Calculated properties

PBEsol on HSE06 geometries run on diamond cubic Si in Fd-3m, Au on Si's site next to Bi on Si's site, charge -1, spin 1/2, about C1 symmetry, nucleus: Si with 4 Si at 2.36 to 2.37 Å, 5.93 Å from the atom with the most spin (remark: the isotropic part lacks core polarization) finished: isotropic ²⁹Si hyperfine parameter A_iso = -12.5 MHz, anisotropic ²⁹Si hyperfine constant b (A∥ = a + 2b) = -3.28 MHz
r²SCAN on HSE06 geometries run on α-quartz SiO2 in P3221, S on O's site next to Zr on Si's site, charge -1, spin 1/2, about C1 symmetry, nucleus: Si with 4 O at 1.60 to 1.62 Å, 5.05 Å from the atom with the most spin (remark: the isotropic part lacks core polarization) finished: isotropic ²⁹Si hyperfine parameter A_iso = -15.0 MHz, anisotropic ²⁹Si hyperfine constant b (A∥ = a + 2b) = -0.60 MHz
DD-PBE0 on HSE06 geometries run on disilicon dinitride oxide in Cmc21, nearest-neighbor N_O–F_O pair, charge +1, spin 1/2, about Cs symmetry, nucleus: Si with 4 N at 1.70 to 1.74 Å, 1.7 Å from the atom with the most spin, mean of 2 alike (remark: the isotropic part lacks core polarization) finished: isotropic ²⁹Si hyperfine parameter A_iso = 34.1 MHz, anisotropic ²⁹Si hyperfine constant b (A∥ = a + 2b) = -0.90 MHz
PBEsol on HSE06 geometries run on zinc-blende SiGe in F-43m, Cd on Si's site, an ordered alloy, charge 0, spin 1, about C3v symmetry, nucleus: Si with 4 Ge at 2.37 to 2.41 Å, 4.79 Å from the atom with the most spin, mean of 3 alike (remark: the ground state is unsure; probably depends on the cell's size; the isotropic part lacks core polarization) finished: isotropic ²⁹Si hyperfine parameter A_iso = -1.64 MHz, anisotropic ²⁹Si hyperfine constant b (A∥ = a + 2b) = -0.95 MHz
HSE06 run on 4H-silicon carbide, nearest-neighbor F_i–Sc_Si pair, 4H polytype, charge -1, spin 1/2, on the quasi-cubic site of Si, about C1 symmetry, nucleus: Si with 4 C at 1.81 to 1.88 Å, 1.81 Å from the atom with the most spin (remark: this charge is never the stable one; the isotropic part lacks core polarization) finished: isotropic ²⁹Si hyperfine parameter A_iso = 30.4 MHz, anisotropic ²⁹Si hyperfine constant b (A∥ = a + 2b) = -1.88 MHz
HSE06 run on beta-silicon nitride, nearest-neighbor Si_N–C_N pair, charge -1, spin 1/2, on the N site with 3 Si at a mean 1.73 Å and the N site with 3 Si at a mean 1.73 Å, about C1 symmetry, nucleus: Si with 3 N at 1.73 to 1.74 Å and 1 Si at 2.19 Å, 3.55 Å from the atom with the most spin (remark: this charge is never the stable one; the isotropic part lacks core polarization) finished: isotropic ²⁹Si hyperfine parameter A_iso = -67.0 MHz, anisotropic ²⁹Si hyperfine constant b (A∥ = a + 2b) = -3.09 MHz
HSE06 run on hafnium silicate in I41/amd, vanadium incorporated on the Hf sublattice, charge -2, spin 3/2, about C2v symmetry, nucleus: Si with 4 O at 1.60 to 1.64 Å, 3.73 Å from the atom with the most spin, mean of 2 alike (remark: the isotropic part lacks core polarization) finished: isotropic ²⁹Si hyperfine parameter A_iso = -5.25 MHz, anisotropic ²⁹Si hyperfine constant b (A∥ = a + 2b) = -0.47 MHz